- Bi1 Lu3 Mo2 O12 [No. 5], (100) facet: r²SCAN+U surface energy 0.7 J/m2
- B5 Th1 Y1 [No. 14], (011) facet: r2SCAN surface energy 1.9 J/m2
- IrTe3 [Pnnm], (001) surface: r²SCAN+rVV10 surface energy 0.7 J/m2
- Pb1 Sr2 [No. 62], (001) facet: r2SCAN surface energy 0.6 J/m2
- CuAlS2 [Pna21], (010) surface: r2SCAN surface energy 0.6 J/m2
- Fe2 Ni1 [No. 164], (0001) facet: r2SCAN surface energy 2.2 J/m2
- B9 Ca1 Cr1 Na2 P15 Re2 [No. 8], (001) facet, no spin: r2SCAN surface energy 0.9 J/m2
- Cl2 N3 Ru1 [No. 12], (10-2) facet: r²SCAN+rVV10 surface energy 0.1 J/m2
- Al1 As3 Mg1 Si1 [No. 20], (100) facet: r2SCAN surface energy 0.9 J/m2
- Cs2 Ge1 Mg1 Te4 [No. 5], (100) facet: r²SCAN+rVV10 surface energy 0.3 J/m2
- As1 Cl1 O1 [No. 19], (001) facet: r²SCAN+rVV10 surface energy 0.2 J/m2
- B6 O13 Zn4 [No. 217], (211) facet: r2SCAN surface energy 1.3 J/m2
- N1 O1 Ta1 [No. 29], (111) facet: r2SCAN surface energy 1.5 J/m2
- Ba1 Ga3 Ge15 In5 Sr3 [No. 146], (10-11) facet: r2SCAN surface energy 0.7 J/m2
- Bi1 K1 P2 S6 [No. 4], (100) facet: r2SCAN surface energy 0.2 J/m2
- Os1 Ta3 [No. 223], (110) facet: r2SCAN surface energy 3.3 J/m2
- As8 Be1 Cd2 Zn1 [No. 1], (201) facet: r²SCAN+rVV10 (remark: may be polar) surface energy 0.7 J/m2
- C15 ErPt2, (311) facet: r2SCAN surface energy 1.7 J/m2
- Sc3 Se4 [No. 221], (100) facet: r²SCAN+rVV10 surface energy 0.7 J/m2
- Cs2 Li2 O4 Sn1 [No. 2], (010) facet: r2SCAN surface energy 0.3 J/m2
- BaIr2Be2 [Fddd], (110) surface: r2SCAN surface energy 1.3 J/m2
- MgAl2Te4 [I-4], (102) surface: r2SCAN surface energy 0.5 J/m2
- CrVO2(OH)2 [P21/c], (10-1) surface: r²SCAN+rVV10 surface energy 1.4 J/m2
- Hf2IrAl3 [R-3m], (01-15) surface: r2SCAN surface energy 2.1 J/m2
- C2 W1 Y1 [No. 62], (101) facet: r2SCAN surface energy 1.9 J/m2
- Cu2 Mn1 O4 Sn1 [No. 10], (100) facet: r2SCAN (remark: may be polar) surface energy 0.8 J/m2
- Ag2 O8 P2 Zr1 [No. 147], (0001) facet: r²SCAN+rVV10 surface energy 0.6 J/m2
- ZrSn2O6 [Pbcn], (110) surface: r2SCAN surface energy 1.6 J/m2
- LiNbO3-type FeInO3 [No. 161], (10-14) facet: r²SCAN+U surface energy 1.5 J/m2
- Au3AsS3 [R3c], (13-41) surface: r²SCAN+rVV10 (remark: may be polar) surface energy 0.5 J/m2
- Cd2 K1 Te4 Y1 [No. 164], (11-22) facet: r²SCAN+rVV10 surface energy 0.5 J/m2
- As2 Bi1 Cs5 Si1 [No. 62], (102) facet: r2SCAN (remark: perhaps lowered by a distortion) surface energy 0.2 J/m2